Computed values

BeMgH4 in I4_1/a by r2SCAN -> average energy required to remove all H2 0.54 eV per molecule, theoretical gravimetric H2 release capacity 10.80 %